First-principles data

crystal, system, functional, remark, result
hexagonal boron nitride, "Mg–N defect pair (Mg_{B}–N_{B}), at the experimental lattice parameters, charge state -1", r2SCAN meta-GGA, -, Bader charge of B (one atom 4.1 Å from the defect's centre) 2.21 e
B atom dissolved interstitially in amorphous Ni₅₀Zr₅₀, "geometry-optimized from the largest cavities, site average", r2SCAN meta-GGA, a learned potential made the glass, Bader charge of B (at rest) -1.19 e; Bader volume of B (at rest) 11.9 Å³; magnetic moment of B (at rest) 0 μB; distance from B to its nearest atom (at rest) 2.00 Å
(0001)-oriented β-Si₃N₄ with surface concentrations of 6.0 × 10¹⁴ OH/cm² and 6.0 × 10¹⁴ NH/cm², "B atom (bonded to 3 F, and to O of the surface) of intact adsorbed BF3, adsorbate coverage of 0.67 per nm²", r2SCAN on r2SCAN+rVV10 geometries, "the surface is metastable, as it has a lower form; a bond of the surface opens", "Bader charge of B (ground state) 2.46 e; Bader charge of B (with the core hole, counting its charge) 2.34 e; adsorbate's gain of Bader electrons with the core hole (which overstates the charge transfer) 0.40"